amorphous phase of InGaZnO4 (270 K/ps quench), Ga atom (bonded to 4 O; to 5 O without the defect; 2.81 Å from the defect) at interstitial H (charge -1; as a hydroxyl; nearest metals Ga at 2.5 Å, Ga at 2.6 Å, Zn at 2.6 Å, In at 2.7 Å and Ga at 2.8 Å) by HSE06 on r2SCAN geometries (remark: such values missed their lab check; a learned potential made the glass; it may ionize in a larger cell; metals trap two of the electrons, and in HSE06 such forms are almost never as stable as charge +1; includes a lasting rearrangement of the glass) -> ⁷¹Ga NMR quadrupolar coupling parameter C_Q -16.2 MHz